Computed values

Within r2SCANh, Ga₂Mg₂SrN₄ (P4/m) is found to have a ΔH_f of -0.8 eV atom⁻¹.
The (0001) surface of NaTaO2 (P63/mmc) was studied in r²SCAN, where its specific surface energy equals 1.1 J/m^2.
TaTiSr₂O₆ (I4/m) was studied in r2SCAN, from the optical spectrum, where its Drude plasma frequency equals 3.49 eV.
Within r2SCAN+rVV10, Al₂CuNaTe₄ (C2) is found to have a net magnetic moment μ of 0.0 Bohr magnetons per atom.
NbTaC (P3m1) (spin-orbit: if heavy) was studied in the Boltzmann equation for a metal (on r2SCAN's electron-phonon coupling, with PBEsol's spin-orbit correction), where its intrinsic (phonon-limited) resistivity ρ_e-ph at room temperature (r²SCAN plus SOC correction, if any) equals 24.00 micro-ohm cm, its electrical resistivity due to phonon scattering at room temperature in the direction of highest conductivity (r²SCAN plus any spin-orbit coupling correction) equals 20.48 micro-ohm cm, its resistivity along the most resistive direction divided by that along the least resistive (r²SCAN, any spin-orbit correction included) equals 1.28, its r2SCAN electron mean free path at room temperature, including any spin-orbit correction equals 14.2 nm, its electron momentum relaxation time at room temperature (Drude model) equals 24.5 fs and its line resistivity at 8 nm linewidth and 300 K (square cross-section, r2SCAN with any spin-orbit coupling correction) equals 52.4 micro-ohm cm.
CoVB₃ (Cmcm) was studied in r²SCAN, where its shear modulus G equals 224 GPa and its Young's modulus E equals 540 GPa.
CuRbS (P6₃/mmc) was studied in HSE, where its V/N equals 24 Å3/atom.
Within GGA-PBEsol, IrRh₂ (P6₃/mmc) is found to have a V/N of 14 Å3/atom.
X1-La₂SiO₅ was studied in HSE, where its calculated energy band gap equals 6.2 eV. In the lab, it shows an optical gap of 4.94 eV (undoped, indirect-allowed Tauc plot, diffuse reflectance).
RbBiSb (C2/m) was studied in HSE, where its calculated direct band gap equals 0.86 eV and its calculated band gap with SOC equals 0.30 eV.
AlZr4N3 (P63/mmc) was studied in GGA-PBEsol, where its ρ equals 6.47 g/cm^3, its energy relative to the most stable decomposition products equals 4 meV/atom and its N(E_F) equals 0.23 per eV per atom.
Within r²SCAN, Al₂BiTe₄ (P4/nnc) (remark: without LO-TO splitting) is found to have a highest-frequency Γ mode without LO–TO splitting of 368 cm⁻¹.